an isolated slab with 5 metal-atom layers built from bulk antipolar Pbca Hf0.5Zr0.5O2 in the (211) orientation (indexed on a 10.0 × 5.2 × 5.1 Å cell, Hf and Zr in alternate planes, with 3 HF taken up on each face per 90 Å² cell) was studied in r2SCAN+rVV10 (remark: not checked against measurements; sensitive to the arrangement of H), where its effective coordination number in cation layer 1, counted from the surface with the higher vacuum level equals 6.3, its effective coordination number in cation layer 2, counted from the surface with the higher vacuum level equals 6.8, its effective coordination number in cation layer 3, counted from the surface with the higher vacuum level equals 6.9, its effective coordination number in cation layer 4, counted from the surface with the higher vacuum level equals 6.8 and its effective coordination number in cation layer 5, counted from the surface with the higher vacuum level equals 6.4.